Simulation summary

With HSE06, we obtain for tetragonal P42/nmc Hf₀.₅Zr₀.₅O₂ co-doped with Y on 3.12% of cation sites and F on 1.56% of anion sites (relaxed lattice parameters and positions (zero stress), one Zr₁₆Hf₁₅YO₆₃F SQS, no configurational averaging) (remark: not checked against measurements) a pseudocubic short-axis length of 5.078 Å, an intermediate edge length of the pseudocubic cell of 5.078 Å and a longest cell edge in the pseudocubic setting of 5.205 Å.